First-principles data

[DFT-LDA] polar Pca2₁ HfO2 containing Y on 12.5% of cation sites together with compensating O-site vacancies on 3.12% of O sites, single-domain (001) epitaxial film at +2% in-plane biaxial strain, single Hf28Y4O62 SQS, 1 ∥ long axis, 3 ∥ polarization defined relative to the fluorite phase (remark: not checked against measurements): C44 = 77 GPa, C55 = 65 GPa, C66 = 97 GPa
[r2SCAN+rVV10] La- and Mo-codoped o-Hf0.5Zr0.5O2 (Pca2₁), La at 12.5% and Mo at 6.25% of the cation sublattice, fully relaxed (zero stress), one Hf13Zr13La4Mo2O64 SQS realization, single ferroelectric domain, Voigt axes 1 ∥ long lattice vector and 3 ∥ P counted from fluorite (remark: not checked against measurements): C44 = 71 GPa, C55 = 56 GPa, C66 = 94 GPa
[DFT-LDA] polar Pca2₁ HfO2 containing Lu on 6.25% of cation sites together with compensating O-site vacancies on 1.56% of O sites, single-domain (001) epitaxial film at -2% in-plane biaxial strain, single Hf30Lu2O63 SQS, 1 ∥ long axis, 3 ∥ polarization defined relative to the fluorite phase (remark: not checked against measurements): C44 = 92 GPa, C55 = 100 GPa, C66 = 143 GPa
[DFT-LDA] polar Pca2₁ phase of Hf0.75Zr0.25O2 with 6.25 cat.% Ti, fully relaxed (zero stress), one Hf23Zr7Ti2O64 SQS realization, single ferroelectric domain, Voigt axes 1 ∥ long lattice vector and 3 ∥ P counted from fluorite (remark: not checked against measurements): C44 = 92 GPa, C55 = 96 GPa, C66 = 139 GPa
[HSE] polar Pca2₁ phase of Hf0.25Zr0.75O2 with 3.12 cat.% Si, fully relaxed (zero stress), one Zr24Hf7SiO64 SQS realization, single ferroelectric domain, Voigt axes 1 ∥ long lattice vector and 3 ∥ P counted from fluorite (remark: not checked against measurements): C44 = 83 GPa, C55 = 64 GPa, C66 = 108 GPa
[HSE] polar Pca2₁ Hf0.5Zr0.5O2 containing Li on 6.25% of cation sites together with compensating O-site vacancies on 4.69% of O sites, fully relaxed (zero stress), one Hf15Zr15Li2O61 SQS realization, single ferroelectric domain, Voigt axes 1 ∥ long lattice vector and 3 ∥ P counted from fluorite (remark: not checked against measurements; the polar phase is strongly distorted): C44 = 70 GPa, C55 = 58 GPa, C66 = 77 GPa
[r²SCAN] polar orthorhombic (Pca21) ZrO2 with Ca on 6.25% of the cation sites and compensating vacancies on 3.12% of the O sites, (001) film at +2% biaxial strain, one quasi-random Zr30Ca2O62 cell, single domain, axis 1 the long one and 3 along the polarization as counted from fluorite (remark: not checked against measurements; the polar phase is strongly distorted): C44 = 57 GPa, C55 = 42 GPa, C66 = 62 GPa
[r²SCAN] polar orthorhombic (Pca21) Hf0.75Zr0.25O2 with Ga on 12.5% of the cation sites and compensating vacancies on 3.12% of the O sites, stress-free, one quasi-random Hf21Zr7Ga4O62 cell, single domain, axis 1 the long one and 3 along the polarization as counted from fluorite (remark: not checked against measurements; the polar phase is strongly distorted): C44 = 71 GPa, C55 = 52 GPa, C66 = 82 GPa
[r2SCAN+rVV10] polar orthorhombic (Pca21) ZrO2 with Y on 6.25% of the cation sites and Mo on 3.12% of the cation sites, stress-free, one quasi-random Zr29Y2MoO64 cell, single domain, axis 1 the long one and 3 along the polarization as counted from fluorite (remark: not checked against measurements): C44 = 84 GPa, C55 = 82 GPa, C66 = 118 GPa